DFT results

compound & space group & theory & remark & maximum zone-center phonon frequency (no LO-TO splitting) [1/cm] \\
\hline
Ba$_2$H$_3$I & P$\bar{3}$m1 & DFT (PBEsol) & without LO-TO splitting & 870 \\